DFT results

formula; symmetry; case; functional; remark; [ρ(B) − ρ(0)]/ρ(0) (orbital, B ⊥ J, mean of three axes, Bλ = 100 T nm) [%]; [ρ(B) − ρ(0)]/ρ(0) (orbital, B ⊥ J, mean of three axes, Bλ = 1000 T nm) [%]; longitudinal orbital magnetoresistance Δρ/ρ at Bℓ = 100 T nm, averaged over three axes [%]; longitudinal orbital magnetoresistance Δρ/ρ at Bℓ = 1000 T nm, averaged over three axes [%]
Tl5Ca3; Cmcm, no. 63; r²SCAN geometry, b < a < c setting; HSE06 + Boltzmann transport with a constant mean free path; not checked against measurements; 4.5; 77; 2.2; 28
CdHf; P4/nmm, no. 129; r²SCAN geometry; LAK + Boltzmann transport with a constant mean free path; not checked against measurements; 0.91; 41; 0.56; 19
NaAuIn2; Cmcm; r2SCAN structure, axes a < c < b; LAK + Boltzmann transport with a constant mean free path; not checked against measurements; 2.6; 54; 1.2; 26
BiSnK2; Pbcm, no. 57; r²SCAN meta-GGA geometry, axes labelled b, a, c from longest to shortest; r2SCAN + Boltzmann transport with a constant mean free path; "not checked against measurements; without dispersion, so weakly bound layers or chains may lie too far apart"; 3.6; 79; 1.1; 6.5
hexagonal SnNi3; -; r²SCAN geometry; r2SCAN + Boltzmann transport with a constant mean free path; not checked against measurements; 1.2; 32; 0.63; 14
D019 AlLa3; -; r²SCAN geometry; r2SCAN + Boltzmann transport with a constant mean free path; not checked against measurements; 3.0; 53; 1.3; 18
SnAuLa; P63mc, no. 186; r²SCAN geometry; LAK + Boltzmann transport with a constant mean free path; "not checked against measurements; its Fermi surface is small, so slight doping could change this greatly"; 2.0; 97; 0.37; 8.1
Ti3LiS6; P-3m1, no. 164; r²SCAN geometry; PBEsol + Boltzmann transport with a constant mean free path; "not checked against measurements; without dispersion, so weakly bound layers or chains may lie too far apart"; 1.8; 75; 0.63; 37
TiAl2; I41/amd; r2SCAN structure; r2SCAN + Boltzmann transport with a constant mean free path; not checked against measurements; 2.1; 53; 1.0; 26
CrB-type tantalum monoboride; -; r²SCAN meta-GGA geometry, axes labelled b, a, c from longest to shortest; r2SCAN+SOC + Boltzmann transport with a constant mean free path; not checked against measurements; 1.3; 50; 0.78; 23
L12 ZrIr3; Pm-3m; r2SCAN structure; PBEsol + Boltzmann transport with a constant mean free path; not checked against measurements; 0.80; 28; 0.36; 6.7
rhodium silicide (RhSi); P21/c, no. 14; crystal structure from r²SCAN, cell edges a, b, c in order of increasing length; PBEsol + Boltzmann transport with a constant mean free path; not checked against measurements; 0.96; 65; 0.12; 2.9
NP-SnPtLa; -; r²SCAN geometry, b < a < c setting; PBEsol + Boltzmann transport with a constant mean free path; not checked against measurements; 2.4; 52; 1.2; 22
Ta4N5; I4/m, no. 87; r²SCAN geometry; PBEsol + Boltzmann transport with a constant mean free path; not checked against measurements; 0.72; 27; 0.15; 4.5
Cu2YGe2; I4/mmm, no. 139; r²SCAN geometry; HSE06 + Boltzmann transport with a constant mean free path; not checked against measurements; 0.80; 23; 0.50; 14
Ru2LaAs2; I4/mmm, no. 139; r²SCAN geometry; r2SCAN+SOC + Boltzmann transport with a constant mean free path; not checked against measurements; 0.43; 18; 0.18; 9.8
tungsten digermanide (WGe2); Pnma, no. 62; r²SCAN geometry, b < a < c setting; r2SCAN + Boltzmann transport with a constant mean free path; not checked against measurements; 2.9; 86; 1.1; 15
TlLi3; Fm-3m, no. 225; r²SCAN geometry; LAK + Boltzmann transport with a constant mean free path; not checked against measurements; 0.46; 19; 0.30; 9.8
InNi2Lu2; Cmmm, no. 65; r²SCAN meta-GGA geometry, axes labelled b, a, c from longest to shortest; r2SCAN + Boltzmann transport with a constant mean free path; not checked against measurements; 2.0; 48; 0.76; 15
rammelsbergite (nickel diarsenide); Pnnm, no. 58; r²SCAN meta-GGA geometry, axes labelled b, a, c from longest to shortest; LAK + Boltzmann transport with a constant mean free path; not checked against measurements; 0.91; 33; 0.40; 11
Al3Ni2Y; P6/mmm, no. 191; r²SCAN geometry; HSE06 + Boltzmann transport with a constant mean free path; not checked against measurements; 5.7; 96; 2.5; 28
W3Ni2N; P4132; r2SCAN structure; PBEsol + Boltzmann transport with a constant mean free path; not checked against measurements; 2.4; 64; 1.7; 26
Cu2TlTe2; I4/mmm, no. 139; r²SCAN geometry; LAK + Boltzmann transport with a constant mean free path; not checked against measurements; 1.1; 42; 0.77; 25
potarite (HgPd); -; r²SCAN geometry; PBEsol + Boltzmann transport with a constant mean free path; not checked against measurements; 0.54; 19; 0.11; 2.5